Computed values

Compound, Space group, Method, Main Raman peak position [1/cm], Integrated intensity of the strongest Raman line as a percentage of the total, Scattering efficiency per unit path length and solid angle of the strongest Raman peak [×10⁻⁹ per cm per sr], Raman efficiency summed over all modes [×10⁻⁹ per cm per sr], Directionally averaged high-frequency permittivity
Pb2Sb2O7, Ima2, r²SCAN, 633, 21, 280, 1300, 4.97
magnesium indium aluminum telluride (MgInAlTe4), "I-4, no. 82", r2SCAN+rVV10 and r2SCAN, 96, 55, 7900, 14000, 7.07